amorphous SiO2 with 4.1 OH groups/nm², Si atom (in SiH2; bonded to 2 H, and to 2 O of the surface) of the adsorbed product of the step O-H* + O-SiH2I* → (O)2SiH2* + HI (earlier: SiH2I2 binds at O-H and loses I as HI), surface coverage 0.69 nm⁻²; r2SCAN ΔSCF on r2SCAN+rVV10 geometries (remark: not checked against measurements; one small patch, and a learned potential made the glass; the surface is metastable, as it has a lower form; the product may have lower forms); Si 2p3/2 core-level shift relative to Si bonded to 2 H and 2 I in gas-phase SiH2I2: 0.20 eV; ΔE_initial(Si 2p3/2) relative to Si bonded to 2 H and 2 I in SiH2I2(g): -0.10 eV; screening part of the silicon 2p3/2 core-level shift measured from Si with 2 H and 2 I bonded neighbours in SiH2I2 vapour: 0.30 eV